monoclinic ZrO2 (P21/c), (010) surface, 7.9 Å film by revPBE (remark: doubtful: it includes the strain energy of another functional's geometry) => surface energy γ 2.23 J/m2; vs lab value: ZrO2 (monoclinic, P21/c): mean surface energy = 1.9 J/m² (surface enthalpy, derived from experimental data)
Ta2Si (I4/mcm), (101) surface, 3.9 Å film by MACE-MPA-0 (machine-learned potential) => surface energy γ 2.44 J/m2
MnP-type nickel monosilicide(001), t_film = 5.5 Å by DFT-PBE => surface energy γ 2.03 J/m2
tetragonal In5As3Sb2(100) (I-4m2), t_film = 4.4 Å by PET-OMAD-S (machine-learned potential) => surface energy γ 0.42 J/m2
orthorhombic HfTiN(010) (Cmmm), t_film = 11.3 Å by DFT-PBE => surface energy γ 2.57 J/m2
hexagonal Pd6Ge2Si(10-10) (P-62m), t_film = 17.4 Å by DFT-PBE => surface energy γ 1.23 J/m2
rhombohedral potassium hexafluorobromate(V) (KBrF6) (R-3), (11-20)-oriented surface, t_film = 11.3 Å by MACE-MPA-0+D3(BJ) (machine-learned potential) => surface energy γ 0.15 J/m2
Na5LiC6 (Imm2), (010) surface, 18.2 Å film by DFT-PBEsol => surface energy γ 0.41 J/m2
Pt3Au (C2/c), (001) surface, 6.9 Å film by DFT-PBEsol => surface energy γ 1.65 J/m2
B2 LaHg(110), t_film = 13.8 Å by DFT-PBE => surface energy γ 0.67 J/m2
orthorhombic NiAsP(010) (Pca21), t_film = 11.1 Å by DFT-r2SCAN => surface energy γ 0.87 J/m2
orthorhombic ZrVP(100) (Pnma), t_film = 9.8 Å by DFT-PBE (remark: doubtful: it includes the strain energy of another functional's geometry) => surface energy γ 2.31 J/m2
cotunnite (lead dichloride) (Pnma), (010)-oriented surface, t_film = 6.7 Å by DFT-r2SCAN => surface energy γ 0.21 J/m2
orthorhombic Zr2GaBi(010) (Amm2), t_film = 3.9 Å by DFT-PBE (remark: doubtful: it includes the strain energy of another functional's geometry) => surface energy γ 1.28 J/m2
trigonal PtCu5(10-10) (P-3m1), t_film = 9.1 Å by DFT-r2SCAN (remark: doubtful: it includes the strain energy of another functional's geometry) => surface energy γ 1.72 J/m2
monoclinic Li2Au5(100) (C2/m), t_film = 9.4 Å by DFT-PBE => surface energy γ 0.61 J/m2
Na2MgCl4 (Pbam), (100) surface, 6.9 Å film by PBEsol+D3 (remark: doubtful: it includes the strain energy of another functional's geometry) => surface energy γ 0.56 J/m2
rhombohedral AgCuAl2(11-20) (R3m), t_film = 7.2 Å by DFT-r2SCAN (remark: doubtful: it includes the strain energy of another functional's geometry) => surface energy γ 1.12 J/m2
B20 PdAl(001), t_film = 4.9 Å by DFT-PBE => surface energy γ 1.38 J/m2
monoclinic copper germanium sulphide(010) (Cc), t_film = 11.2 Å by DFT-r2SCAN => surface energy γ 0.48 J/m2
rhombohedral Ga2GeTe(11-20) (R3m), t_film = 4.2 Å by DFT-PBE (remark: doubtful: it includes the strain energy of another functional's geometry) => surface energy γ 0.34 J/m2
Cu2HfP2 (P-3m1), (0001) surface, 6.1 Å film by DFT (LDA) (remark: doubtful: it includes the strain energy of another functional's geometry) => surface energy γ 0.85 J/m2
hexagonal KCaCO3F(11-20) (P-6m2), t_film = 5.1 Å by PBE+D3(BJ) => surface energy γ 0.67 J/m2
tetragonal CaMnFeP2(100) (I-4m2), t_film = 5.7 Å by PET-OMat-S (machine-learned potential) => surface energy γ 1.58 J/m2